Simulation summary

We ran hybrid DFT (HSE06) on the (10-11) surface of alpha-Ti (space group P63/mmc) (11.0 Å film) and found that its average DOS within approximately ±0.2 eV of the Fermi level is 0.784 states/eV per atom.